{"formula": "Ba2ZrTiO6", "sg": "Fm-3m, #225", "xc": "r2SCAN", "energy of formation [eV/atom]": -3.5}
{"formula": "VWN2", "sg": "P-6m2, #187", "xc": "PET-OMAD-S (machine-learned potential)", "energy of formation [eV/atom]": -0.9}
{"formula": "CdGe2Br6", "sg": "P-3m1, #164", "xc": "vdW-DF", "energy of formation [eV/atom]": -1.1}
{"formula": "ScGaZnO4", "sg": "Imma, #74", "xc": "SevenNet-0 (machine-learned potential)", "energy of formation [eV/atom]": -2.3}